DFT results

We ran HSE on an O vacancy in amorphous In-Ga oxide (In:Ga = 1:5) (180-atom sample no. 8, Fermi level at the conduction band minimum, against ½O2) (remark: a learned potential made the glass; not checked against measurements) and found that its formation energy at the most stable site in charge state +2 is 2.59 eV and its formation energy at the most stable site in charge state 0 is 2.70 eV.
When C-covered θ-CuAl₂(001) surface with Al termination (atomic C adlayer) (supercell area of 1.46 nm²) is calculated with optB88-vdW//rev-vdW-DF2 (remark: not checked against measurements; lies above a mixture of thinner and denser layers in rev-vdW-DF2), the average formation energy per adsorbate at a coverage of 2.7 nm⁻², relative to gas-phase CH₄ and H₂ is 1.92 eV.
We ran TASK on r2SCAN geometries on 7.6×10²⁰ cm⁻³ N-doped SiC (polytype 3C, F-43m, C-site dopant fraction 1.56%) (periodic neutral impurities, r2SCAN lattice of the undoped host, spin-orbit coupling neglected) (remark: not checked against measurements) and found that its ΔE_VBM (doped minus undoped, host cores aligned) is -0.031 eV, its valence-band-edge spectral weight after doping is 97 %, its fraction of the valence band edge state on nitrogen is 0.3 %, its dopant-induced CB edge shift (host-core reference) is -0.057 eV, its spectral weight retained by the conduction band edge is 99 % and its CBM weight on N is 0.8 %.
We ran r2SCAN+rVV10 on H2O adsorbed on Si(100)-(2×1), with one F on each dimer atom (coverage 0.85 per nm², intact) and found that its Bader charge on the adsorbate (net, positive for electron loss) is 0.02 e and its vacuum level shift upon adsorption is -0.43 eV.
We ran r2SCAN ΔSCF on HSE06 geometries on an O atom (bonded to 1 H at 0.98 Å, 1 Ga at 1.85 Å and 1 In at 2.29 Å; bonded to the added H; 2.0 Å into the amorphous InGaZnO4 from the interface) at an O vacancy with added H (charge +3; 1.2 Å into the amorphous InGaZnO4 from the interface) in a stack of amorphous SiO2 on amorphous InGaZnO4 (remark: atoms' shifts narrowly missed their lab check; one small model of the interface; includes a wider rearrangement of the stack; atoms move off their sites; the passivant doesn't stay bonded at the defect) and found that its O 1s binding energy shift relative to the average inside the defect-free amorphous InGaZnO₄ is 1.79 eV.
We ran r2SCAN+rVV10 on an orthorhombic (Pca2_1) Hf₀.₅Zr₀.₅O₂(001) ferroelectric capacitor with Mo(110) electrodes at zero bias (single-domain ordered alloy film of 8 cation planes, atomically sharp contacts to bcc molybdenum strained to match it, P with respect to cubic fluorite, 1/6 additional oxygen per outermost cation at the upper contact, polarized toward the lower contact) (remark: not checked against measurements; includes any change in the interface's reconstruction) and found that its energy relative to the stoichiometric interface (O₂ reference at 0 K, uncorrected) is -4.23 eV per O added.
When the C_{O}-Sn_{Hf} complex in monoclinic hafnium(IV) oxide (charge +2, at a 3-fold site of O, C1 symmetry, atom: the defect's C, with 3 O, 1 Sn and 1 Hf as neighbours) is calculated with r²SCAN, the highest single-atom vibrational wavenumber with all other atoms frozen is 1024 1/cm, the single-atom vibrational frequency along the axis of intermediate stiffness with all other atoms frozen is 801 1/cm and the Einstein-oscillator wavenumber ν̃_E for one atom vibrating along its axis of smallest force constant in an otherwise rigid lattice is 744 1/cm.
When gaseous Ru(chd)(CO)2 (name: dicarbonyl(1,3-cyclohexadiene)ruthenium) is calculated with ωB97M-V without VV10//ωB97X-D3(BJ), the net dipole moment is 2.50 D.
When tetragonal P42/nmc ZrO₂ with Fe substituting 6.25% of the cation sites and charge-compensating vacancies on 1.56% of the O sites (zero stress, one Zr₃₀Fe₂O₆₃ special quasirandom structure (SQS)) is calculated with r2SCAN+rVV10, the cell volume per cation is 33.42 Å^3 and the net spin magnetic moment of the simulation cell, parallel initial spins is 10 μ_B.
When gaseous Ir(CO)(NH3) (name: ammine(carbonyl)iridium) is calculated with ωB97M-V//ωB97X-D3(BJ), the E(cation//cation) − E(cation//neutral) is -0.13 eV and the ΔE_relax (anion, neutral geometry → anion geometry) is -0.09 eV.
We ran rev-vdW-DF2 with HSE06 band edges on interstitial Mo in diamond-cubic Ge (Fd-3m) (with the pure elements as reservoirs) (remark: an unsure finite-size correction; a lower state may be missing; not checked against measurements) and found that its ΔHf (EF = E_VBM + Eg/2) is 3.77 eV and its most stable charge state with the Fermi level at midgap is 0.00 e.
We ran LAK on r2SCAN geometries on an O atom (neighbours Zn at 2.02 Å (which has 4 O), Zn at 2.03 Å (4 O), In at 2.11 Å (3 O), In at 2.38 Å (6 O); 1.67 Å from the defect) at an O vacancy (charge +1; the missing O was bonded to 1 In and 3 Zn; nearest metals Zn at 1.9 Å, Zn at 2.4 Å, In at 2.4 Å, Zn at 2.5 Å and In at 3.3 Å) in a-In-Zn-O (cation ratio In:Zn = 2:1) (remark: not checked against measurements; a learned potential made the glass; this form is never the stable one in HSE06) and found that its isotropic hyperfine interaction constant of the ¹⁷O nucleus is -64.7 MHz, its ¹⁷O hyperfine coupling Axx (smallest-magnitude principal value) is -48.5 MHz, its intermediate-magnitude ¹⁷O A-tensor principal component is -48.8 MHz and its ¹⁷O hyperfine coupling Azz (largest-magnitude principal value) is -96.9 MHz.
When the Al_{Ga}-Hᵢ complex in beta-gallium sesquioxide (charge state +1, at the Ga site coordinated by 6 O at 1.94–2.08 Å) is calculated with r²SCAN, the ⟨q_Bader⟩ over 2 O atoms at 3.0 Å from the defect centre is -1.38 e, the ⟨q_Bader⟩ over 2 O atoms at 3.5 Å from the defect centre is -1.31 e, the ⟨q_Bader⟩ over 2 O atoms at 3.8 Å from the defect centre is -1.29 e, the ⟨q_Bader⟩ over 2 Ga atoms at 3.8 Å from the defect centre is 2.00 e, the Bader charge of one O atom 4.6 Å from the defect center is -1.30 e and the Bader charge of one O atom 4.9 Å from the defect center is -1.29 e.
When the reaction Hf(Cp)* → Hf* + (Cp)* on Hf/N-terminated HfN(100) is calculated with harmonic transition-state theory on RPBE//rev-vdW-DF2 (remark: the program warned about an electronic state; the saddle has no imaginary mode on a rigid slab; close to its periodic image, so may depend on the cell's size; a much lower path may exist), the log10 of the forward rate constant in s⁻¹ at 200 °C is -10.0, the log10 of the forward rate constant in s⁻¹ at 300 °C is -6.1, the log10 of the forward rate constant in s⁻¹ at 400 °C is -3.3 and the 300 °C reverse rate constant per site at unit coverages, log10(k/s⁻¹) is 8.0.
When Ru(C₂H₅)Cl(CO)₃ on the Al-terminated (100) surface of RuAl is calculated with rev-vdW-DF2 (remark: this method missed its lab check; some starts fell apart, so it may be short-lived), the formation energy E_f with respect to solid ruthenium and gaseous CH₄, H₂O, HCl and H₂ is 4.29 eV.
When TiO₂ in the anatase structure with Ti-site substitution of 3 Ge per 8 f.u. (SQS, no configurational averaging, zero-stress cell, space group: P2, axes: ideal anatase, a ≤ b, single domain, strain-clamped, 0 K) is calculated with r2SCAN+rVV10 with PBEsol's Born charges and ε∞ (remark: this method missed its lab check), the average total (electronic + ionic) dielectric constant is 24.4, the static κ along the a axis is 26.5, the static κ along the b axis is 26.5 and the total (ionic + electronic) dielectric constant in the c direction is 20.0.
When LaZnSn (P6₃/mmc) (r2SCAN lattice parameters and atomic positions) is calculated with GGA-PBEsol, the areal ballistic conductance for transport normal to the (0001) plane is 0.0794 ×10¹⁵ S/m², the areal ballistic conductance for transport normal to the (10-10) plane is 0.122 ×10¹⁵ S/m², the areal ballistic conductance for transport normal to the (11-20) plane is 0.123 ×10¹⁵ S/m² and the areal ballistic conductance for transport normal to the (10-11) plane is 0.121 ×10¹⁵ S/m².
When YCoGe₂ (Cmcm) (structure optimized with r2SCAN, axes chosen so that b > a > c) is calculated with LAK, the areal ballistic conductance for transport normal to the (001) plane is 0.699 ×10¹⁵ S/m², the areal ballistic conductance for transport normal to the (100) plane is 0.596 ×10¹⁵ S/m², the areal ballistic conductance for transport normal to the (010) plane is 0.296 ×10¹⁵ S/m², the areal ballistic conductance for transport normal to the (110) plane is 0.585 ×10¹⁵ S/m², the areal ballistic conductance for transport normal to the (101) plane is 0.652 ×10¹⁵ S/m² and the areal ballistic conductance for transport normal to the (011) plane is 0.683 ×10¹⁵ S/m².
We ran r²SCAN on an O atom (bonded to 1 In and 2 Ga; 3.22 Å from the defect) at an O vacancy (charge 0; the missing O was bonded to 2 In and 1 Zn; nearest metals Zn at 1.6 Å, In at 1.9 Å, In at 1.9 Å, Ga at 3.3 Å and Zn at 3.6 Å) in a-InGaZnO₄ model prepared by cooling at 3 K/ps (remark: not checked against measurements; a learned potential made the glass; with the core hole its sign may differ) and found that its initial-state O 1s core-level binding energy shift relative to the O average in the defect-free film is -0.27 eV and its O 1s binding energy shift in the initial-state approximation, relative to the same atom without the defect is -0.04 eV.
We ran rev-vdW-DF2 on the surface reaction hfac(ads) + HCOOH(ads) → Hhfac(ads) + HCOO(ads) on Cu(111) (Hhfac: hexafluoroacetylacetone (enol), hfac: hexafluoroacetylacetonate) and found that its stretched O-H bond length in the TS geometry (bond breaking) is 1.24 Å, its O-H separation at the saddle point for the nascent bond is 1.18 Å, its magnitude of the imaginary frequency at the transition state in the rigid-slab approximation is 352 1/cm, its Bader charge on the adsorbate in the transition state (net) is -1.50 e and its ΔE_ZPE‡ for the forward reaction is -0.14 eV.
When the band of the rock of CH3 bonded to C (mixed with the rock of CH3 bonded to N; rock of CH2 bonded to C and N; the 2nd highest in wavenumber of 4 such; 3 modes per cell) at the reacting site after the step Hf(NEtMe)4 → Hf(NEtMe)3* + NEtMe* on bare (0001)-oriented β-Si₃N₄ surface (1.5 nm² surface cell) is calculated with GGA-PBEsol (remark: such values missed their lab check in r2SCAN+rVV10; the product may have lower forms), the intensity-weighted band center in the harmonic approximation is 1074 1/cm.
We ran RPBE on interstitial O at the 52.2° Σ75 asymmetric GB in bcc Mo with (3 -4 0)/(2 -11 10) planes (site 42 of 142, sorted from most to least stable with an ML potential, 0.67 solute atoms nm⁻²) (remark: not checked against measurements) and found that its ΔE_seg (reference: solute at its most stable site in bulk Mo, negative = favourable) is -1.73 eV.
We ran r²SCAN on an O atom (bonded to 1 In and 2 Ga; to 2 In and 2 Ga without the defect; 2.89 Å from the defect) at an O vacancy (charge +2; the missing O was bonded to 2 In, 1 Ga and 1 Zn; nearest metals In at 2.1 Å, Ga at 2.2 Å, Zn at 2.5 Å, Zn at 3.6 Å and In at 3.6 Å) in amorphous indium gallium zinc oxide with an atomic ratio of In:Ga:Zn = 1:3:2 (remark: not checked against measurements; a learned potential made the glass; without the cell's charged background, about 0.2 eV higher per unit of positive charge; with the core hole its sign may differ) and found that its initial-state O 1s core-level binding energy shift relative to the O average in the defect-free film is 0.39 eV and its O 1s binding energy shift in the initial-state approximation, relative to the same atom without the defect is 0.24 eV.
When the Ge(GeH₃)F₂-H + CH3CO3H reaction (Ge–H oxidation in water, Ge cluster model) (one-step oxidation, [etchant] = 1 M, 3 extra explicit H2O) is calculated with ωB97M-V/SMD//B3LYP-D4 (remark: this method missed its lab check; probably too high, as this functional overestimates saddles with a long O-O bond), the Gibbs energy of the transition state relative to the separated reactants (2 Ge-O bonds form, H-O forms, Ge-H breaks, O-O breaks and 2 H transfers, 25 °C) is 138.7 kJ/mol.